1. ThW₂O₈ (space group I4/m), (101) surface plane, against: GaAs: band alignment (HSE06, as a correction to r²SCAN+rVV10) ΔE_c relative to GaAs (HSE06, most stable surface) -0.67 eV, E_v(GaAs) − E_v (HSE06, lowest-energy facet) 4.66 eV, minimum band offset relative to GaAs (HSE06) -0.67 eV
2. YGaF₆ (space group R3̄), (011̄2) surface plane, against: GaAs: band alignment (HSE06, as a correction to r²SCAN+rVV10) ΔE_c relative to GaAs (HSE06, most stable surface) 2.45 eV, E_v(GaAs) − E_v (HSE06, lowest-energy facet) 5.41 eV, minimum band offset relative to GaAs (HSE06) 2.45 eV